Simulation summary

We ran r2SCAN with the RPA's correction on a neutral nitrogen vacancy in cubic Zr₃CdN (Pm-3m, no. 221) and found that its RPA-corrected E_f(V_N) is 4.34 eV.